DFT results

We ran PBEsol on Fe2Ni12AlGa (I4/mmm) and found that its atomic volume is 11 Å^3/atom.